First-principles data

Ba2InSbO6 [Fm-3m] was studied in DFT-r2SCAN, where its ΔHf equals -2.41 eV atom⁻¹.

Within DFT-r2SCAN, LiAlSeBr2 [C222] is found to have a net magnetic moment μ of 0.00 μB per atom.

Within DFT-PBE, Cs3CoCl5 [I4/mcm] is found to have a site magnetic moment (max.) of 2.37 μ_B, a magnetisation μ0M of 0.11 T and a magnetic energy difference ΔE = E_other − EFM (lowest-energy other order) of 0.0 meV per magnetic atom. In the lab, it shows an ordered moment of 3.2 μB (tetragonal, for Co, neutron diffraction).

YFe2O4 [C2/m] was studied in r²SCAN+U, where its net magnetic moment μ equals 0.00 μB per atom.